DFT results

| Formula | Symmetry | Case | Method | Remark | Result | experimental value |
|---|---|---|---|---|---|---|
| CuAu-I ordered In₀.₅Ga₀.₅As | - | - | PET-OMAD-S (machine-learned potential) | - | volume 25 Å^3/atom | - |
| 2H-WTe2 | P63/mmc | +2.4% biaxial strain in the (0001) plane | DFT-LDA | - | calculated minimum direct band gap 0.841 eV | - |
| MgRuSn | Pmmm | - | PET-OMat-S (machine-learned potential) | - | compression modulus 91 GPa | - |
| CSc₆Sn₂ | Fm3̄m | - | SevenNet-0 (machine-learned potential) | without LO-TO splitting | highest phonon wavenumber at q = 0 (without LO–TO splitting) 386 cm^-1 | - |
| In2Al3N5 | R3m | +1% biaxial strain in the (0001) plane | r²SCAN | without LO-TO splitting | highest phonon wavenumber at q = 0 (without LO–TO splitting) 838 cm^-1 | - |
| RuNi2AgAl4 | P4/mmm | - | r²SCAN | - | phonon-limited in-plane resistivity ρ_ab at 300 K 14.79 uOhm cm; phonon-limited resistivity along the c axis at 300 K 17.19 uOhm cm; electron-phonon coupling constant λ 0.401; mean free path of electrons at 300 K 9.777 nm | - |
| HfPdPtY | F4̄3m | - | GGA-PBEsol | - | volume 19 Å^3/atom | - |
| I₆LaRbTl₂ | R3 | - | GGA-PBEsol | - | volume 48 Å^3/atom | - |
| Ag₂CuNb | P4/mmm | - | r²SCAN | - | volume 17 Å^3/atom | - |
| KTaO₃ (potassium tantalate) | Cmmm | - | r²SCAN | - | mean high-frequency relative permittivity 4.390; long-wavelength index of refraction (isotropic average) 2.095 | KTaO3 (Pm-3m): electronic permittivity 4.592; KTaO3 (cubic perovskite, Pm-3m): refractive index 2.24 (single crystal, paraelectric phase) |
| cubic boron phosphide | - | -2.4% uniaxial strain along [001] | TASK | - | calculated bandgap energy 1.0 eV | unstrained BP (zinc blende, F-43m): band gap 2.0 eV |
| F₆FeRb | R3̄m | - | r²SCAN | - | hole effective mass m_h* harmonically averaged over directions 4.259 mₑ; maximum spin magnetic moment on a single atom 2.407 μ_B | - |
| CdSe (cadmium selenide) | P3₁21 | - | r²SCAN | - | minimum optical phonon frequency ω_min at the Γ point (imaginary modes negative) 23.82 cm^-1 | - |
| Be₂MgS₂Se | Cc | +1.2% uniaxial strain along [001] | GGA-PBEsol | - | E_strain 0.751 meV per atom; uniaxial stress (tension positive) 1.145 GPa | - |
| In2Al2NSb3 | P3m1 | - | r²SCAN | - | density of electronic states g(E) within roughly 0.2 eV on either side of the Fermi level 0.137 states/eV per atom | - |
| Si3As4 | Fd-3m | - | r²SCAN | - | density of electronic states g(E) within roughly 0.4 eV on either side of the Fermi level 0.380 states/eV per atom | - |
| HfVW₂ | F4̄3m | - | PET-OMAD-S (machine-learned potential) | - | volume 16 Å^3/atom | - |
| ZrAs (zirconium monoarsenide) | R3m | - | HSE | - | density of electronic states g(E) within roughly 0.2 eV on either side of the Fermi level 0.169 states/eV per atom; Fermi velocity averaged over the Fermi surface 3.198 10⁵ m/s | - |
| thortveitite (scandium disilicate) | - | +1.5% biaxial strain in the (100) plane | PET-OMat-S (machine-learned potential) | - | E_strain 3.959 meV per atom; mean in-plane normal stress in the tension-positive convention 3.570 GPa | - |
| TaRuAs | F-43m | - | PET-OMAD-S (machine-learned potential) | - | compression modulus 166 GPa | - |
| Ag₃NbS₄ | I4̄3m | - | GGA-PBEsol | - | calculated bandgap energy 0.8 eV | - |
| ordered BaSe₀.₇₅Te₀.₂₅ | Pmmm | - | PET-MAD-S 1.6 (machine-learned potential) | - | compression modulus 37 GPa | - |
| NbO (niobium monoxide) | Pm3̄m | +1% uniaxial strain along [111] | GGA-PBEsol | - | minimum optical phonon frequency ω_min at the Γ point (imaginary modes negative) 158.9 cm^-1 | - |
| ordered ZnS₀.₄Se₀.₄Te₀.₂ | R3m | - | AK13 | - | hole effective mass m_h* harmonically averaged over directions 0.413 mₑ | - |
| Bi2OS2 | P4/nmm | +3% biaxial strain in the (110) plane | HSE06+D3 | without LO-TO splitting | highest phonon wavenumber at q = 0 (without LO–TO splitting) 484 cm^-1 | - |
| MoRu3Al2 | P4/mmm | on the lattice of MoRu3Si2 | r²SCAN | - | average nearest-neighbour interatomic distance 2.556 angstrom; average distance from the Al site to its 8 nearest neighbors 2.544 angstrom | - |
| AgAuCs₂S₄Ti | C222 | at 0.5 GPa | r²SCAN+SOC | - | volume 27 Å^3/atom | - |
| Y2AlInO6 | Cm | -2% biaxial strain in the (100) plane | r²SCAN+rVV10 | - | calculated minimum direct band gap 3.447 eV | - |
| AgGaNSr | P4/nmm | - | optB88-vdW | - | volume 20 Å^3/atom | - |
| Cd₂HgMg₃Se₆ | P3m1 | - | B3LYP | - | calculated bandgap energy 1.8 eV | - |
| NbPtS2Se2 | P-3m1 | - | HSE06+D3(BJ) | - | second-order elastic constant C33 53.66 GPa; second-order elastic constant C44 26.28 GPa; Poisson's ratio (Hill) 0.249 | - |
| HfZr2O3 | P-62c | - | HSE | - | volume 13 Å^3/atom | - |